DFT results

Compound  Symmetry  System  Theory  Enthalpy relative to the R3c structure [meV/atom]
bismuth scandate  R3m  under 5 GPa  SevenNet-0 (machine-learned potential)  61.57